Calculated properties

FrCsKLaI6 (F-43m) by HSE06 (remark: doubtful) → orientationally averaged effective hole mass (harmonic average) 1.412 m₀